Simulation summary

formula  symmetry  case  theory  remark  ²⁹Si isotropic hf coupling (A_xx + A_yy + A_zz)/3 [MHz]  anisotropic HF interaction constant b for ²⁹Si (defined by A∥ = a + 2b) [MHz]
4H-silicon carbide  -  (B_C + Sc_Si) complex, 4H polytype, charge -1, spin 1/2, on the hexagonal site of C and the quasi-cubic site of Si, about Cs symmetry, nucleus: Si with 3 C at 1.88 to 1.89 Å and 1 B at 1.91 Å, 1.91 Å from the atom with the most spin  DD-PBE0 on HSE06 geometries  the isotropic part lacks core polarization  27.6  -2.29
diamond cubic Si  Fd-3m  Au on Si's site next to Sb on Si's site, charge 0, spin 1, about C3v symmetry, nucleus: Si with 4 Si at 2.34 to 2.36 Å, 5.85 Å from the atom with the most spin, mean of 3 alike  PBEsol on HSE06 geometries  the ground state is unsure; the isotropic part lacks core polarization  -5.94  -1.41